r2SCAN+rVV10 run on ZrTiF6 in Fm-3m, no. 225 finished: formation energy per atom = -3.71 eV/atom
r2SCAN+rVV10 run on CsNbCl3 in P-6m2 finished: formation energy per atom = -1.81 eV/atom
HSE06 run on YCu3Se3 in R-3, no. 148 finished: formation energy per atom = -0.96 eV/atom
r²SCAN run on Zn2ScF7 in I4/mmm, no. 139 finished: formation energy per atom = -3.11 eV/atom